Simulation summary

* rock-salt potassium bromide: HSEsol highest phonon at Γ with LO-TO splitting 162 cm⁻¹, LO phonon at Γ 162 cm⁻¹ [experiment: zone-centre LO phonon = 160 cm⁻¹ (NaCl type, infrared reflection analysis)]
* copper monofluoride (F-43m, #216): r2SCAN lattice constant a 4.787 Å